First-principles data

Compound; Symmetry; System; Method; Remark; Result
tetragonal CuBe2GaTe4; I-42m; holes; r2SCAN with spin–orbit coupling; The undoped crystal's own electrons and holes change the coefficient by 10 μV/K or more up to 10¹⁸ per cm³ at 900 K, and the second set's often at heavier doping and lower temperature too. Those values hang on the gap, and on giving electrons and holes the same relaxation time. r2SCAN usually makes a gap too narrow. HSE06 gives these bands a gap of 1.37 eV; "(PF/τ)_max (300 K, abs(S) ≥ 100 μV/K) 5.0 ×10¹⁰ W/(m K² s); (PF/τ)_max (600 K, abs(S) ≥ 100 μV/K) 19 ×10¹⁰ W/(m K² s); (PF/τ)_max (900 K, abs(S) ≥ 100 μV/K) 39 ×10¹⁰ W/(m K² s)"
triclinic Ag2Cr2O7 (silver dichromate); P-1; conduction electrons; r2SCAN with spin–orbit coupling; "The undoped crystal's own electrons and holes change the coefficient by 10 μV/K or more up to 10¹⁸ per cm³ at 900 K, and the second set's often at heavier doping and lower temperature too. Those values hang on the gap, and on giving electrons and holes the same relaxation time. r2SCAN usually makes a gap too narrow. HSE06 gives these bands a gap of 2.42 eV; The electrons are so heavy that they may hop rather than move in bands, which the calculation assumes"; "peak τ-scaled power factor σS²/τ at 300 K 11 ×10¹⁰ W/(m K² s); peak τ-scaled power factor σS²/τ at 600 K 14 ×10¹⁰ W/(m K² s); peak τ-scaled power factor σS²/τ at 900 K 14 ×10¹⁰ W/(m K² s)"